DFT results

Crystal	Symmetry	Case	Method	Remark	Result
WCrO4	Cmmm, No. 65	-	PBEsol+SOC	not the ground state	density of states within about 0.2 eV of the Fermi energy 0.210 states/eV per atom; maximum spin magnetic moment on a single atom 2.811 μ_B; highest atom-resolved orbital moment m_L in absolute value 0.050 μ_B
Sc2HfN2	R-3m, No. 166	-	r²SCAN	-	unit-cell parameter a 3.215 Å; unit-cell parameter c 23.76 Å
ScHf2B6	P-31m, No. 162	W_Hf, 1/12 substitution	OFR2	-	589 nm refractive index 3.860; 193 nm refractive index 1.990; k at 193 nm 1.821
PdNi2Ag3In9	P3m1, No. 156	Mg_Ag (site 3 of 3), 1/9 substitution	r²SCAN	-	density of states within about 0.4 eV of the Fermi energy 0.303 states/eV per atom
Nb5SiAs2	I4/mcm	(100) surface, 10.0 Å film	GGA-PBEsol	-	density of states within about 0.2 eV of the Fermi energy 0.676 states/eV per atom
TiRhCuAl	F-43m, No. 216	Ga_Al, 1/8 substitution	GGA-PBEsol	-	ΔE_sub 0.36 eV
Sr3CaSe4	Pm-3m	Ag substituting for Sr, 1 in 12	GGA-PBEsol	-	ΔE_sub 5.37 eV
YAlN2	P-4m2	Cd substituting for Al, 1 in 8	HSE	-	calculated max. energy gap near E_F 1.841 eV; calculated gap between the highest occupied and lowest unoccupied levels 0.000 eV
SrGaAlS4	P4/nbm, No. 125	-	r²SCAN	-	average volume per atom 23.8 Å3/atom
CrMnCoSi	F-43m, No. 216	-	r²SCAN	doubtful	longitudinal acoustic velocity (polycrystalline average) 6.038 km s⁻¹; shear sound speed (polycrystalline) 2.433 km s⁻¹; Θ_D (elastic) 354.9 K
UNi2In	Fm-3m	(110) surface, 9.0 Å film	SevenNet-0 (machine-learned potential)	-	E_surf 1.04 J/m²
Pt3Ag (11-20) surface	R-3m, No. 166	5.5 Å slab	r²SCAN	-	electron work function 5.15 eV
Ti2NbIn	P4/mmm	(110) surface, 4.7 Å film	HSE	doubtful: it includes the strain energy of another functional's geometry	E_surf 1.86 J/m²
W5Mo4 (100) surface	C2/m, No. 12	9.4 Å slab	HSE	-	calculated band-gap energy 0.00 eV
Ta4Nb3C7	R-3m, No. 166	-	HSE	-	density of states within about 0.4 eV of the Fermi energy 0.269 states/eV per atom
BaCeN2	P6_3/mmc, No. 194	v_Ce^0, relative to the pure elements, supercell of 32 atoms	r²SCAN	doubtful: it includes the strain energy of another functional's geometry	formation enthalpy 10.17 eV
Ga2Al2PAs3	Amm2	Sn substituting for Al (next to 2 As and 2 P), 1 in 8	GGA-PBEsol	doubtful	ΔE_sub 1.60 eV
TaNbV2Ni12	Fmm2, No. 42	-	MACE-MPA-0 (machine-learned potential)	-	shear sound speed (polycrystalline) 3.004 km s⁻¹; Θ_D (elastic) 439.1 K
Mg2CuInS4 (100) surface	I-42m, No. 121	14.0 Å slab	HSEsol	doubtful: it includes the strain energy of another functional's geometry	E_surf 1.23 J/m²
Co5Pd3 (11-20) surface	R3m, No. 160	3.9 Å slab	GGA-PBEsol	-	calculated band-gap energy 0.00 eV
Ta2MoMn	P4/mmm	(110) surface, 4.4 Å film	HSE	-	total magnetic moment per atom 0.75 μB/atom
Mg2ZnO3 (010) surface	Ama2, No. 40	4.0 Å slab	HSE	-	mean nearest-neighbour distance 1.830 Å; slab thickness between the outermost nuclei 1.894 Å; minimum distance between any two atoms 1.759 Å
GdFe2B2 (101) surface	I4/mmm, No. 139	10.0 Å slab	GGA-PBEsol	-	electron work function 4.86 eV
Zr5C4N (010) surface	Immm, No. 71	4.6 Å slab	HSE	doubtful: it includes the strain energy of another functional's geometry	E_surf 1.80 J/m²
diiron phosphide (001) surface	Pnma, No. 62	12.9 Å slab	PBEsol+DMFT	-	largest paramagnetic-state d-shell local moment at long times 1.957 μ_B; maximum equal-time d-shell moment 2.371 μ_B
Mg2B	P-3m1, No. 164	Al_B, 1/18 substitution	GGA-PBEsol	-	density of states within about 0.4 eV of the Fermi energy 0.328 states/eV per atom
Y2PtTe	-	thin (11-20)-oriented layer, thickness t ≈ 10 Å (ordered-cell indices), Sn substitution at the outermost Pt sites	r²SCAN	-	electron work function 3.82 eV
Mg4In2N	I4_1/amd, No. 141	-	MACE-MPA-0 (machine-learned potential)	-	bulk modulus B 59 GPa
SrPt3Ga2	P6/mmm	neutral Ga vacancy, 36-atom cell	r²SCAN	-	density of states within about 0.4 eV of the Fermi energy 0.315 states/eV per atom
cesium hexabromouranate(IV)	Fm-3m, No. 225	Gd_U, 1/4 substitution	GGA-PBEsol	-	calculated max. energy gap near E_F 1.512 eV; calculated gap between the highest occupied and lowest unoccupied levels 0.000 eV
Au8Ag3Ga2	Cmmm	neutral Au interstitial, 26-atom cell	HSE	-	density of states within about 0.4 eV of the Fermi energy 0.262 states/eV per atom
ZnSiSb2	I-42d	-	HSE	doubtful: it includes the strain energy of another functional's geometry	formation enthalpy -0.04 eV atom⁻¹